At the TPSSh level, trigonal Cd5BeSe4Te2 (No. 156) shows a calculated direct band gap of 0.925 eV.
According to r²SCAN+rVV10+SOC, alpha-MoB (+1% axial strain in the [001] direction) has a calculated VBM–CBM gap of 0.00 eV. Measurements on unstrained MoB (α, I41/amd) find a band gap of 0 eV (metallic, no gap).
At the MACE-MPA-0 (machine-learned potential) level, a nanosheet of Hf4ZrSe10 (biaxial strain ε_∥ = +3%) shows a strain energy E_s of 16.79 meV per atom and a mean normal membrane stress (tension positive) of 2.025 N/m.
At the EAM (force field) level, Ag2NiAu (P4/mmm) (at 6 GPa) shows a V/N of 15.1 Å^3/atom.
At the DFT-PBEsol level, orthorhombic K3TaSe3Te (No. 36) shows an orientationally averaged effective hole mass (harmonic average) of 0.922 m0.
At the r²SCAN+SOC level, orthorhombic V2IrRh (No. 65) (applied [100]–[001] shear of +1.8%) shows an electronic DOS in a window of about ±0.2 eV centered on the Fermi energy of 0.549 states/eV per atom.
At the GW (G₀W₀@r²SCAN) level, monoclinic C6H8N2 (No. 14) (at p = 6 GPa) shows a calculated direct band gap of 4.716 eV.
At the DFT (r2SCAN) level, tetragonal Cs2SeCl2Br4 (No. 139) shows a heat of formation of -1.26 eV atom⁻¹.
At the DFT (r2SCAN) level, tetragonal BaCo6As2 (No. 123) (under biaxial strain of +0.8% in the (001) plane) shows an electronic DOS in a window of about ±0.2 eV centered on the Fermi energy of 0.770 states/eV per atom, a spin polarisation of the electronic states near the Fermi level of -54.25 % and a largest atomic spin magnetic moment of 2.036 Bohr magnetons.
At the DFT-PBEsol level, tetragonal CaInGaTe4 (No. 82) shows an orientationally averaged effective hole mass (harmonic average) of 0.488 m0.
According to rMS-RPBEl, tetragonal SrCuO2 (+1.5% axial strain in the [001] direction) has a V/N of 13.9 Å^3/atom.
At the hybrid DFT (HSE06) level, AuAlGeSe4 (I-4) shows a calculated direct band gap of 1.901 eV.